Calculated properties

LaNi$_{4}$Ge [Cmmm, orthorhombic] by DFT (r2SCAN) -> net moment 0.00 μB/atom
Pr$_{2}$ZnBi$_{4}$ [P$\bar{4}$m2, tetragonal] by DFT (r2SCAN) (remark: 4f moments left out) -> net moment 0.00 μB/atom
triclinic WO$_{3}$ [P$\bar{1}$, triclinic] by r2SCAN+rVV10 -> net moment 0.00 μB/atom
Sr$_{3}$Bi$_{2}$O [Pbam, orthorhombic] by DFT (r2SCAN) -> net moment 0.00 μB/atom
Mg4Mo2O9 [C2/c] by DFT (r2SCAN) -> net moment 0.13 μB/atom
Co$_{2}$CuGe$_{2}$ [Pnma, orthorhombic] by DFT (r2SCAN) -> net moment 0.00 μB/atom
Ca$_{16}$TiSi$_{7}$O$_{32}$ [P1, triclinic] by DFT (r2SCAN) -> net moment 0.00 μB/atom
PbZr$_{4}$N$_{3}$ [P6$_{3}$/mmc, hexagonal] by DFT (r2SCAN) -> net moment 0.00 μB/atom
Fe-langasite Sr$_{3}$Fe$_{3}$TaSi$_{2}$O$_{14}$ by DFT (r2SCAN) (remark: the magnetic order is undecided) -> net moment 0.22 μB/atom
double perovskite NiMnSc$_{2}$O$_{6}$ by r2SCAN+U+rVV10 (remark: the magnetic order is undecided) -> net moment 0.50 μB/atom
wurtz-stannite Cu$_{2}$HgSiSe$_{4}$ by DFT (r2SCAN) -> net moment 0.00 μB/atom
Li$_{3}$Ni$_{4}$CoO$_{8}$ [C2/m, monoclinic] by DFT (r2SCAN) (remark: the magnetic order is undecided) -> net moment 0.12 μB/atom